crystal  symmetry  method  E_f [eV per atom]
Sr2SnO4  Cmce  GGA-PBEsol  -2.51